First-principles data

[B2GP-PLYP-D3(BJ)//ωB97X-D3(BJ)] gas-phase ion-pair dissociation e⁻ + ZnCl(NH2) → Zn(NH2)⁺ + Cl⁻ + e⁻ (remark: not checked against measurements): thermochemical threshold at 0 K = 8.97 eV
[harmonic transition-state theory on optB88-vdW//rev-vdW-DF2] decomposition of adsorbed MoO(CH3) to adsorbed MoO and adsorbed CH3 on the Mo(110) surface (remark: the same calculation in rev-vdW-DF2 missed its lab check on barriers): log10 of the rate constant of the forward reaction in s⁻¹ at 200 °C = 8.5, log10 of the rate constant of the forward reaction in s⁻¹ at 300 °C = 9.3, log10 of the rate constant of the forward reaction in s⁻¹ at 400 °C = 9.8, log10 of the reverse rate constant in s⁻¹ at 300 °C, per site at unit coverages = 10.0
[ωB97M-V//ωB97X-D3(BJ)] gaseous Zr(NMe2)(OH)⁻, anion of: (dimethylamido)(hydroxo)zirconium: ground-state 2S + 1 value = 2
[LAK ΔSCF on r²SCAN geometries] amorphous 1:1:2 indium-gallium-zinc oxide, In atom (neighbours O at 2.05, 2.07, 2.17, 2.27 and 2.42 Å; nearest metal Zn at 3.10 Å; 3.54 Å from the defect) at an O vacancy (charge +2; the missing O was bonded to 1 In, 1 Ga and 2 Zn; nearest metals Zn at 1.8 Å, In at 2.3 Å, Zn at 2.5 Å, Zn at 3.0 Å and Ga at 3.1 Å) (remark: not checked against measurements; a learned potential made the glass; includes a lasting rearrangement of the glass; without the cell's charged background, about 0.2 eV higher per unit of positive charge): In 3d chemical shift in binding energy, referenced to the average of all In sites in the defect-free film = 0.23 eV
[HSE06 ΔSCF on r²SCAN+rVV10 geometries] clean anatase-TiO2(101) slab, C atom (in C5HF6O2; bonded to H and 2 C) of reacted hexafluoroacetylacetone (enol) (split into C5HF6O2 (on Ti) and H (on O)), adsorbate coverage of 0.86 per nm² (remark: not checked against measurements; other products may be lower): C 1s CLS (ref. C bonded to H and 2 C in Hhfac gas) = -1.52 eV
[HSE06 on r²SCAN+rVV10 geometries] polar Pca2₁ phase of ZrO2 with 6.25 cat.% Ce, epitaxial constraint: polar phase (001), biaxial strain +1%, orientation of lowest energy for this phase, 1 SQS, Zr30Ce2O64 (remark: not checked against measurements): highest occupied electronic level measured from that of the polar Pca2_1 film, with energies lined up at the anions = -0.01 eV, conduction band minimum relative to that of the polar Pca21 film (aligned at the anions) = 0.03 eV
[rev-vdW-DF2] hydroxylated monoclinic HfO2(-111), with 2.3 terminal OH and 2.3 bridging OH per nm², band of the skeletal bend at CH bonded to two C (mixed with the skeletal bend at C bonded to two C and N; the 3rd highest in wavenumber of 3 such; one mode per cell) at the reacting site after the step OH* + aniline → NHPh* + H2O, 1.3 nm² cell (remark: not checked against measurements; the product may have lower forms): IR intensity per cell with the field normal to the surface = 0.5 km/mol
[RPBE//rev-vdW-DF2] bond scission in Mo(NH)(CO)* to give Mo(CO)* and NH* on a β-Mo2N(001) slab terminated by Mo and N atoms (remark: this method puts whole depositions too far uphill): reaction energy at infinite separation of the adsorbed species = 0.44 eV
[r²SCAN+rVV10 on rev-vdW-DF2 geometries] clean Ru(0001), ordered monolayer of the alcohol C12H26O (R-OH → RO* + ½ H2, R = dodecyl), 5.29 molecules/nm², 1 per cell (remark: not checked against measurements): monolayer formation energy per molecule from the uncoated substrate and the vapor (negative values favorable) = -1.70 eV, work function Φ of the uncoated substrate = 5.16 eV
[r²SCAN] TiSi2 in #70, C54, lattice parameters b < a < c, under purely uniaxial tensile stress in the [101] direction: deformation energy ΔE at 1% strain in tension = 1.0 meV per atom, deformation energy ΔE at 2.5% strain in tension = 5.9 meV per atom, deformation energy ΔE at 5% strain in tension = 23.1 meV per atom, deformation energy ΔE at 7.5% strain in tension = 50.5 meV per atom, deformation energy ΔE at 10% strain in tension = 86.6 meV per atom, deformation energy ΔE at 12.5% strain in tension = 129.1 meV per atom
[B2GP-PLYP-D3(BJ)//ωB97X-D3(BJ)] gaseous Ni(EtCp)(OH), name: (ethylcyclopentadienyl)(hydroxo)nickel (remark: not checked against measurements; the double hybrid and the other functionals disagree): electron affinity at the fixed neutral geometry = 1.30 eV, adiabatic electron affinity (EA_a) = 1.68 eV, vertical detachment energy of the anion = 2.28 eV
[ωB97M-V//ωB97X-D3(BJ)] gas-phase ion-pair formation e⁻ + InH3(py) → InH2(py)⁺ + H⁻ + e⁻, py: pyridine (remark: not checked against measurements): thermochemical threshold at 0 K = 7.58 eV
[HSE06 ΔSCF on r²SCAN+rVV10 geometries] β-Si3N4(0001) with 6.0 NH2 and 6.0 NH per nm², surface N atom (bonded to H and Si, and to Si of the adsorbate; donating an H bond to N; level with the adsorbate-free surface's top heavy atom) beside the adsorbed product of the step N-SiH2I* + NH3 → N-SiH2(NH2)* + HI (earlier: SiH2I2 binds at N-H and loses I as HI), coverage 0.67 per nm² (remark: its lab check passed, but had no case like this; the product may have lower forms): BE(N 1s) relative to E_vac of the surface prior to adsorption (single-line experimental calibration) = 401.49 eV, N 1s chemical shift referenced to the substrate's own N 1s line = 1.05 eV
[HSE06 on r²SCAN geometries] In2O3 with an amorphous structure, O atom (bonded to 3 In; to 4 In without the defect; 1.74 Å from the defect) at interstitial H (charge -1; as a hydroxyl; nearest metals In at 2.6 Å, In at 2.7 Å, In at 2.8 Å, In at 2.8 Å and In at 3.1 Å) (remark: such values missed their lab check; a learned potential made the glass; it may ionize in a larger cell; metals trap two of the electrons, and in HSE06 such forms are almost never as stable as charge +1; includes a lasting rearrangement of the glass): electric quadrupole coupling constant C_Q of the O-17 nucleus = 4.61 MHz
[ωB97M-V//ωB97X-D3(BJ)] gas-phase dissociation MgH(NMe2)⁻ → MgH⁻ + NMe2 (remark: not checked against measurements): dissociation energy D_0 = 2.27 eV
[r²SCAN+rVV10] otherwise H-passivated (110) surface of Ge, band of the rock of CH3 bonded to Si (mixed with the wag of SiH2 bonded to C and Ge; 2 modes per cell) at the reacting site after the step SiH3CH3(g) → SiH2CH3* + H* (at two bonded surface atoms (bare Ge and bare Ge)), supercell cross-section 1.4 nm² (remark: the product may have lower forms): ω_harm (lowest mode of the band) = 861 1/cm, highest harmonic normal-mode frequency within the band = 884 1/cm
[HSE06 ΔSCF on r²SCAN+rVV10 geometries] fluorinated β-Ga2O3(010), with 2.9 terminal F and 8.7 bridging F per nm², surface Ga atom (bonded to 5 O and F; 2.9 Å below the surface's top heavy atom; one of 4 alike) (remark: its lab check passed, but had no case like this; the surface is metastable, as it has a lower form): Ga 2p3/2 chemical shift referenced to the substrate's own Ga 2p3/2 line = 0.08 eV
[r²SCAN] SiO2 in P3121, α-quartz structure, in uniaxial strain normal to (10-10), lateral lattice held: relative change in volume ΔV/V0 under 1.2% tensile strain = 1.2 %, relative change in volume ΔV/V0 under 3% tensile strain = 3.0 %, relative change in volume ΔV/V0 under 6% tensile strain = 6.0 %, relative change in volume ΔV/V0 under 7.5% tensile strain = 7.5 %, relative change in volume ΔV/V0 under 9% tensile strain = 9.0 %, relative change in volume ΔV/V0 under 12% tensile strain = 12.0 %
[r²SCAN ΔSCF on r²SCAN+rVV10 geometries] AlN(10-10) with one NH2 on each surface Al atom and one H on each surface N atom, C atom (in C9H24HfN3; bonded to 3 H and N; one of 3 alike) of the adsorbed product of the step N-H* + Hf(NEtMe)4 → N-Hf(NEtMe)3* + HNEtMe, adsorbate coverage of 1.08 per nm² (remark: not checked against measurements; the product may have lower forms): C 1s binding energy shift vs. C bound to 3 H and N in gaseous TEMAH = -1.50 eV, initial-state term ΔE_init of the C 1s binding-energy shift from C with 3 H and one N as nearest neighbours in Hf(NEtMe)4 vapour = -0.73 eV, relaxation contribution to the C 1s chemical shift, referenced to C bonded to 3 H and one N in the free Hf(NEtMe)4 molecule = -0.77 eV
[HSE] sinoite (Si2ON2), K(Si) defect, using elemental reference phases for the atomic chemical potentials (remark: not checked against measurements): energy of formation for net charge -3 with the electron chemical potential at the VBM = 19.04 eV
[r²SCAN-D4//ωB97X-D3(BJ)] gas-phase dissociative ionization e⁻ + Hnacnac → CH3NC(CH3)CHCCH3 + NHMe⁺ (rearranged) + 2 e⁻, parent molecule: N,N'-dimethyl-2,4-pentanediimine (enamine): thermochemical threshold at 0 K = 10.37 eV
[optB88-vdW//r²SCAN+rVV10] bare TiN(100) surface, reaction [C2H2N3]* + Ru(EtCp)2 → EtCp* + [C2H2N3]Ru(EtCp)* (Ru(EtCp)2 = bis(ethylcyclopentadienyl)ruthenium) at a full inhibitor layer of 1,2,4-triazole (bound by triazole → C2H2N3* + ½ H2; 5.6 per nm²), simulation cell cross-section 1.78 nm² (remark: not checked against measurements; from a constrained structure, not a true saddle): ETS relative to the separated reactants = 7.87 eV, activation energy from the adsorbed state = 9.07 eV
[HSE06 on r²SCAN geometries] amorphous In-Ga-Zn oxide (In:Ga:Zn = 3:1:1), Zn atom (bonded to 5 O; to 4 O without the defect; 3.97 Å from the defect) at an O vacancy holding two H (charge +2; as one H on metal and a hydroxyl; the missing O was bonded to 3 In and 1 Ga; nearest metals Ga at 1.7 Å, In at 2.3 Å, In at 2.6 Å, In at 2.9 Å and In at 3.3 Å) (remark: such values missed their lab check; a learned potential made the glass): electric quadrupole interaction constant C_Q(⁶⁷Zn) = -12.0 MHz
[LAK with a full core hole on r²SCAN geometries] amorphous 2:1:1 indium-gallium-zinc oxide, O atom (neighbours In at 2.13 Å (which has 5 O), In at 2.16 Å (5 O), Ga at 2.20 Å (5 O), In at 2.33 Å (5 O); 2.44 Å from the defect) at an O vacancy (charge +2; the missing O was bonded to 4 In; nearest metals In at 2.1 Å, In at 2.5 Å, In at 2.6 Å, In at 2.7 Å and Zn at 3.6 Å), 1 eV line broadening, absolute energy scale set by the measured peak of ZnO (remark: such values missed their lab check; a learned potential made the glass): O K-edge XANES onset energy at σ = 0.25 Mb = 530.96 eV, E_centroid (O K-edge XAS, 528–548 eV) = 538.17 eV, location of the 1st of 3 maxima in the O K-edge absorption cross-section = 532.0 eV, O K-edge absorption peak energy (2nd of 3 peaks) = 536.3 eV, energy of the 3rd of 3 peaks in the O K-edge XAS spectrum = 540.3 eV